Calculated properties

Calculations on H2SO5 oxidation of the Si–H bond of the Si model cluster Si(SiH3)3–H in water (3 additional explicit water molecules, 1 M preassociated etchant, single-step oxidation) with LC-ωPBE-D3(BJ)/SMD//B3LYP-D4 (remark: this method missed its lab check; the change with temperature is unreliable; B3LYP-D4 and ωB97M-V disagree, so the saddle may be misplaced) yield a base-10 logarithm of the per-bond Eyring rate in s⁻¹ at 80 °C and a pre-associated etchant concentration of 1 mol L⁻¹ of -11.8 and a base-10 logarithm of the per-bond Eyring rate in s⁻¹ at 130 °C and a pre-associated etchant concentration of 1 mol L⁻¹ of -9.7.
With r²SCAN+rVV10, we obtain for the band of the symmetric N-H stretch of hydrogen-bonded NH2 bonded to Si (one mode per cell) at the reacting site after the step N-H* + MoF6 → N-MoF5* + HF on β-Si3N4(0001) with 6.0 NH2/nm² and 6.0 NH/nm² (simulation cell of 1.5 nm²) (remark: not checked against measurements; the product may have lower forms) a surface-normal component of the infrared intensity per cell of 3.9 km/mol.
Calculations on the dissociation of COH* into CO* and H* on Si-terminated hexagonal MoSi2(10-11) with rev-vdW-DF2 (remark: not checked against measurements) yield a ΔE_rxn (species adsorbed separately) of -0.97 eV.
Calculations on the gas-phase ion-pair formation e⁻ + Ru(allyl)I(CO)3 → RuI(CO)3⁻ + allyl⁺ + e⁻ with PBE0-D3(BJ)//ωB97X-D3(BJ) (remark: not checked against measurements) yield a thermochemical reaction threshold ΔE(0 K) of 7.80 eV.
With r²SCAN+rVV10, we obtain for a free-standing (110) film of 13 cation layers cut from anatase (I41/amd) TiO2 (bare) (remark: this method missed its lab check) a cation layer 1–2 spacing change vs. bulk (layer 1 at surface, avg. of both sides) of -41.6 %, a cation layer 2–3 spacing change vs. bulk (layer 1 at surface, avg. of both sides) of 24.1 %, a cation layer 3–4 spacing change vs. bulk (layer 1 at surface, avg. of both sides) of -14.1 %, a cation layer 4–5 spacing change vs. bulk (layer 1 at surface, avg. of both sides) of 8.6 %, a cation layer 5–6 spacing change vs. bulk (layer 1 at surface, avg. of both sides) of -4.5 % and a cation layer 6–7 spacing change vs. bulk (layer 1 at surface, avg. of both sides) of 1.4 %.
With ωB97M-V//ωB97X-D3(BJ), we obtain for the gas-phase dissociative electron attachment e⁻ + Ru(acac)2(CO)2 → Ru(acac)2(CO)⁻ + CO (acac: acetylacetonato) (remark: not checked against measurements) a thermochemical reaction threshold ΔE(0 K) of 0.53 eV.
Calculations on the gas-phase dissociative ionization e⁻ + HfF(NMe2)2 → Hf(NMe2)2 + F⁺ + 2 e⁻ with ωB97M-V//ωB97X-D3(BJ) (remark: not checked against measurements) yield a thermochemical reaction threshold ΔE(0 K) of 24.08 eV.
Calculations on Ru replacing Ge in alpha-quartz GeO2 (μi = μi(pure element) for every species) with DFT-HSE06 (remark: not converged with the cell's size; a hybrid suits this metal reservoir poorly; not checked against measurements) yield a formation energy in the +3 charge state with the Fermi level at the valence band maximum of -0.18 eV.